r²SCAN with semicore states predicts that the 48 Ga atoms in a-InGaZnO (In:Ga:Zn = 1:4:1) (quenched, defect-free, sample ID 8) (remark: such values missed their lab check; a learned potential made the glass) has an absolute gallium-71 quadrupolar coupling C_Q averaged over all gallium atoms of 17.8 MHz, a mean absolute ⁷¹Ga quadrupolar coupling constant C_Q over the 30 sites coordinated by 4 O atoms of 17.1 MHz, a mean absolute ⁷¹Ga quadrupolar coupling constant C_Q over the 14 sites coordinated by 5 O atoms of 17.5 MHz and a mean absolute ⁷¹Ga quadrupolar coupling constant C_Q over the 4 sites coordinated by 6 O atoms of 24.4 MHz. HSE06 (partly with r²SCAN force constants) + T-matrix and Boltzmann transport predicts that Zn on the In site (Zn_In) in bixbyite indium oxide (space group No. 206) (In site of C2 symmetry, q = +3, 2 unpaired e⁻, no free-carrier scattering) (remark: the same calculation in r2SCAN missed its lab check on dopants that give free carriers; the defect's scattering is probably a little low; leaves out scattering by the defect's spin or reorientation; rough, as an atom is too loosely held to be harmonic) has a 300 K lattice thermal conductivity at a defect density of 1E17 cm-3 of 12.7 W/mK, a phonon heat conductivity for 1 × 10¹⁸ defects per cubic centimetre at 300 K of 12.7 W/mK, a κph (T = 300 K, n_def = 1 × 10¹⁹ cm⁻³) of 11.9 W/mK and a κph (T = 300 K, N_def = 1 × 10²⁰ cm⁻³) of 8.57 W/mK. rev-vdW-DF2 predicts that the band of the Si-H stretch of SiH bonded to three Si (3 modes per cell) beside the reacting site before the step SiHCl3(g) → SiHCl2* + Cl* (at two bonded surface atoms (bare Si and bare Si)) on otherwise H-covered Si(110) (1.3 nm² cell) (remark: not checked against measurements) has an integrated IR absorption intensity per cell, polarised along the surface normal of 25 km/mol. r²SCAN predicts that a single H trapped at an O vacancy in amorphous In–Sn–O with an In:Sn cation ratio of 1:1 (charge: +1, H–Sn bond: 1.76 Å, nearest O to H: 2.65 Å) (remark: a learned potential made the glass; this method's wavenumbers just missed their lab check) has a top harmonic frequency among the H vibrations of 1632 cm⁻¹ and a Bader charge on H of -0.40 e. GGA-PBEsol predicts that the band of the antisymmetric C-H stretch of CH3 bonded to C (mixed with the C-H stretch of CH bonded to two C and two Mo; one mode per cell) at the reacting site after the step Pt(MeCp)Me3 → Pt(MeCp)Me2* + Me* on clean Mo(110) (1.1 nm² supercell) (remark: not checked against measurements; other bonds also changed, which the equation doesn't show; the product may have lower forms) has an integrated IR absorption intensity per cell, polarised along the surface normal of 0.0 km/mol. r²SCAN predicts that Al-for-W substitution in amorphous W2N (mean of the per-site values) (remark: not checked against measurements; a learned potential made the glass; sites were chosen for an easy hop of the host's atom) has a solute–vacancy binding energy for an adjacent W vacancy (positive = attraction) of -0.05 eV. HSE06 on r²SCAN geometries predicts that an In atom (bonded to 6 O; 3.25 Å from the defect) at an O vacancy holding two H (charge 0; as two H on metals; the missing O was bonded to 3 In; nearest metals In at 1.9 Å, In at 2.3 Å, In at 2.4 Å, Zn at 3.2 Å and Zn at 3.3 Å) in a-InZnO (In:Zn = 1:1) (remark: such values missed their lab check, which had only other elements; a learned potential made the glass; includes a lasting rearrangement of the glass) has a QCC C_Q for In-115 of 179 MHz. RPBE ΔSCF on r²SCAN+rVV10 geometries gives a surface N atom (bonded to 5 Ti, and to Si of the adsorbate; level with the adsorbate-free surface's top heavy atom) beside the adsorbed product of the step SiH3* → SiH2* + H* (earlier: SiH3(NiPr2) dissociates at its bond to NiPr2) on bare TiN(100) (coverage 0.86 per nm²) (remark: its lab check passed, but had no case like this; the product may have lower forms) a BE(N 1s) relative to the Fermi edge with single-line experimental calibration of 397.48 eV and a XPS chemical shift of N 1s from the substrate component of 0.26 eV. G0W0@ωB97X-D3(BJ)//ωB97X-D3(BJ) predicts that gaseous Mo(EtCp)(CO)(NO) (name: carbonyl(ethylcyclopentadienyl)(nitrosyl)molybdenum) (remark: not checked against measurements) has a negative of the energy of occupied level 13 relative to vacuum, counted from the highest, degenerate levels grouped of 15.8 eV, a negative of the energy of occupied level 14 relative to vacuum, counted from the highest, degenerate levels grouped of 17.2 eV, a negative of the energy of occupied level 15 relative to vacuum, counted from the highest, degenerate levels grouped of 18.0 eV, a negative of the energy of occupied level 16 relative to vacuum, counted from the highest, degenerate levels grouped of 18.1 eV, a negative of the energy of occupied level 17 relative to vacuum, counted from the highest, degenerate levels grouped of 18.5 eV and a negative of the energy of occupied level 18 relative to vacuum, counted from the highest, degenerate levels grouped of 20.6 eV. LAK on r²SCAN geometries predicts that an O atom (bonded to 3 In and 1 Ga at 1.86 to 2.54 Å) in amorphous In-Ga-Zn oxide (In:Ga:Zn = 3:1:1) (defect-free, quenched sample 8) (remark: such values missed their lab check; a learned potential made the glass) has a ¹⁷O quadrupolar coupling constant C_Q of 3.52 MHz. r²SCAN+rVV10 gives interstitial H close to the interface between an h-BN overlayer and monolayer WSe2 (0.5 Å into the monolayer WSe2 from interface 2, bonded to 1 N at charge +1, bonded to 1 B at charge -1, Fermi level at the VBM of monolayer WSe2, against H2 molecules) (remark: one site in one model; not converged with the cell's size; not checked against measurements) a defect formation energy in charge state -1 of 2.77 eV. harmonic transition-state theory on RPBE//rev-vdW-DF2 predicts that the reaction H2O2* → OOH* + H* on Ir(111) precovered with 1.9 (MeCp) per nm² (1.61 nm² cell) (remark: any barrier to entering the layer is left out) has a common logarithm of the reaction probability per surface collision from the gas phase at 300 °C, layer blocking not included of -6.6. r²SCAN predicts that an O atom (bonded to 2 In and 1 Ga; 3.15 Å from the defect) at an O vacancy (charge +2; the missing O was bonded to 1 In and 2 Ga; nearest metals Ga at 2.0 Å, In at 2.6 Å, Zn at 2.8 Å, Ga at 2.8 Å and Ga at 3.2 Å) in reduced-density amorphous InGaZnO4 (ρ = 5.24 g cm⁻³) (remark: not checked against measurements; a learned potential made the glass; includes a lasting rearrangement of the glass; without the cell's charged background, about 0.2 eV higher per unit of positive charge; with the core hole its sign may differ) has a ΔEB(O 1s, initial state) with respect to the pristine-film O average of -0.33 eV and a ΔEB(O 1s, initial state) with respect to the same site in the defect-free cell of -0.01 eV. PBEsol on HSE06+D3(BJ) geometries gives an O vacancy (charge 0; 1.1 Å into the amorphous HfO2 from the interface; nearest its centre are S at 0.6 Å, Hf at 2.0 Å and Hf at 2.3 Å) in a stack of a-HfO2/1L-MoS2 heterostructure (remark: atoms' shifts narrowly missed their lab check; one small model of the interface; includes a wider rearrangement of the stack; atoms move off their sites) a change in initial-state S 2p binding energy caused by the defect at one atom 0.6 Å from its centre of -2.47 eV, a change in initial-state Hf 4f binding energy caused by the defect at one atom 2.0 Å from its centre of 0.29 eV, a change in initial-state Hf 4f binding energy caused by the defect at one atom 2.3 Å from its centre of 0.24 eV, a change in initial-state O 1s binding energy caused by the defect at one atom 2.6 Å from its centre of 0.05 eV, a change in initial-state O 1s binding energy caused by the defect at one atom 2.8 Å from its centre of 0.20 eV and a change in initial-state Hf 4f binding energy caused by the defect at one atom 2.8 Å from its centre of 0.06 eV. GGA-PBEsol gives a perfect crystal of fluorite CoSi2 (pulled normal to (111) at 0 K with the lateral lattice held and no shear, in its smallest cell, which allows no slip, tension positive) (remark: not fully relaxed) a normal stress under 33% tensile strain of 18.8 GPa. HSE06 ΔSCF on r²SCAN+rVV10 geometries predicts that a C atom (in C6H18N3Zr; bonded to 3 H and N; one of 6 alike) of the adsorbed product of the step N-H* + Zr(NMe2)4 → N-Zr(NMe2)3* + HNMe2 on (101) surface of α-cristobalite SiO2 with NH2 at a coverage of 4.9 nm⁻² (0.61 nm⁻² coverage) (remark: not checked against measurements; one of several forms of this termination; the surface is metastable, as it has a lower form; the product may have lower forms) has a C 1s XPS binding-energy shift referenced to the 8-atom mean for C bonded to 3 H and N in gaseous Zr[N(CH3)2]4 of -1.16 eV.